crystal, symmetry, case, theory, result
Hg₃Zn₄Se₃Te₄, R3m, -1% equibiaxial strain in (0001), DFT-r2SCAN, "strain energy 1.573 meV per atom; average in-plane normal stress (+ tensile, − compressive) -0.845 GPa"
BiAu, P6₃/mmc, -, optB88-vdW, ΔHf 0.00 eV per atom
GaFe₃N, Cmcm, -, DFT-r2SCAN, mean atomic volume 10.9 Å³/atom
Mg₄LiBa₃, P4/mmm, -, DFT-PBEsol, density of states within about 0.2 eV of the Fermi energy 0.888 states/eV per atom
RuPN, Cm, -, PET-OMat-S (machine-learned potential), "speed of sound (shear waves, polycrystal) 4.553 km/s; θD^el 662.5 K"
PtSn₂S₃Se₃, P3m1, -, optPBE-vdW, mean atomic volume 24.3 Å³/atom
Cu₂KRb₃Sb₂, Pm, "ε_[100] = -2.4%, uniaxial", DFT-HSE06, "computed direct gap Eg,dir 1.812 eV"
PuS, Pm-3m, -, DFT-r2SCAN, density of states within about 0.2 eV of the Fermi energy 0.719 states/eV per atom; mean Fermi speed 2.335 10⁵ m/s; spin polarization P close to the Fermi level 93.13 %; G_VRH 45.60 GPa; isotropic Young's modulus in the Voigt–Reuss–Hill (VRH) scheme 117.1 GPa; elastic tensor component C11 151.2 GPa